## rhombohedral ordered GeTe0.25Se0.75 (space group R3m, no. 160), neutral vacancy on the germanium sublattice (3-fold site), cell size N_atoms = 32
PBEsol results
mean outward NN displacement Δr around the defect: 0.104 Å
largest displacement magnitude among host-lattice atoms: 0.156 Å